{"compound": "Ta2Pt2SiGe", "space_group": "Pmn21", "method": "LAK", "remark": "doubtful: it includes the strain energy of another functional's geometry", "mixing energy relative to TaPtSi and TaPtGe in the Pnma structure [meV per atom]": 5.112}